Computed values

Ba2Au2Sn [#71], -3% biaxial strain parallel to (100) / LDA (VWN) / mean density of states in a window of roughly ±0.2 eV centred on EF: 0.398 states/eV per atom
Cu3Al [#139] / LDA / mean density of states in a window of roughly ±0.2 eV centred on EF: 0.308 states/eV per atom / average vF: 9.696 10⁵ m/s
Sc2SeS [R-3m] / LDA / mean density of states in a window of roughly ±0.2 eV centred on EF: 0.478 states/eV per atom / average vF: 4.364 10⁵ m/s / Voigt–Reuss–Hill shear modulus: 58.13 GPa / isotropic Young's modulus in the Voigt–Reuss–Hill (VRH) scheme: 147.9 GPa / C11: 179.7 GPa / C12: 61.46 GPa
BaZn2SiSn [I4mm], on the lattice of BaZn2AlSn / optPBE-vdW / mean density of states in a window of roughly ±0.2 eV centred on EF: 0.265 states/eV per atom
InGa4PBi4 [R3m] / r²SCAN / mean density of states in a window of roughly ±0.2 eV centred on EF: 0.110 states/eV per atom
HfTiMoCu [#99], lattice fixed to that of HfTiMoPd / WC / mean density of states in a window of roughly ±0.2 eV centred on EF: 0.955 states/eV per atom / average vF: 3.403 10⁵ m/s
NbWO4 [#10] / PBEsol / mean density of states in a window of roughly ±0.2 eV centred on EF: 0.547 states/eV per atom
MoAl [#227] / vdW-DF3-opt1 / mean density of states in a window of roughly ±0.2 eV centred on EF: 0.290 states/eV per atom
Mo2O2IBr3 [#1] / HSE06 (remark: doubtful) / mean density of states in a window of roughly ±0.2 eV centred on EF: 0.192 states/eV per atom / maximum local spin moment: 0.888 μB
Zr2VC2N [I4/mmm] / LDA / mean density of states in a window of roughly ±0.2 eV centred on EF: 0.591 states/eV per atom / spin polarisation in the vicinity of the Fermi level: 12.15 % / maximum local spin moment: 0.171 μB
InGaTe2 [#123] / MVS / mean density of states in a window of roughly ±0.2 eV centred on EF: 0.395 states/eV per atom / average vF: 8.238 10⁵ m/s
Ga2InNSb2 [Imm2] / r²SCAN / mean density of states in a window of roughly ±0.2 eV centred on EF: 0.064 states/eV per atom
TaNbCN [P63mc] / MS1 / mean density of states in a window of roughly ±0.2 eV centred on EF: 0.282 states/eV per atom
Ti2WB2 [P4/mbm] / HISS+SOC / mean density of states in a window of roughly ±0.2 eV centred on EF: 0.332 states/eV per atom
BaPtInSn2 [#44], -0.8% biaxial strain parallel to (001) / HSE06 / mean density of states in a window of roughly ±0.2 eV centred on EF: 0.338 states/eV per atom / elastic strain energy: 0.834 meV atom⁻¹ / average in-plane stress (σxx + σyy)/2 (tensile > 0): -0.680 GPa
L12 Pt3In [Pm-3m], +3.6% uniaxial strain along [001] / PBEsol / mean density of states in a window of roughly ±0.2 eV centred on EF: 0.768 states/eV per atom / average vF: 3.803 10⁵ m/s / σ (uniaxial, tension positive): 5.909 GPa
V4InAlC2 [P-6m2] / r2SCAN+D3(BJ)-ATM / mean density of states in a window of roughly ±0.2 eV centred on EF: 0.594 states/eV per atom
NbVW [#164], under +5.4% shear between [0001] and [1-100] / PBEsol / mean density of states in a window of roughly ±0.2 eV centred on EF: 1.043 states/eV per atom / elastic strain energy: 8.886 meV atom⁻¹ / τ_shear: 3.869 GPa
Au3ZnAl2 [#123] / HSE06 / mean density of states in a window of roughly ±0.2 eV centred on EF: 0.230 states/eV per atom
Hf6CNO [P312], -1.5% uniaxial strain along [1-100] / MS-B86bl / mean density of states in a window of roughly ±0.2 eV centred on EF: 0.654 states/eV per atom
PdGa2S4 [C2/m], on the lattice of FeGa2S4 / LDA / mean density of states in a window of roughly ±0.2 eV centred on EF: 0.482 states/eV per atom
Sn3Se4Te2 [#164], lattice fixed to that of Pt3Se4Te2 / LDA (remark: doubtful: it relaxed to a cell whose proportions differ from the given one's by over 8%) / mean density of states in a window of roughly ±0.2 eV centred on EF: 0.343 states/eV per atom
PbSi3 [P3m1], on the lattice of SnSi3 / r²SCAN / mean density of states in a window of roughly ±0.2 eV centred on EF: 0.150 states/eV per atom / average vF: 3.809 10⁵ m/s
NaPd2 [#227] / vdW-DF3-opt1 / mean density of states in a window of roughly ±0.2 eV centred on EF: 0.502 states/eV per atom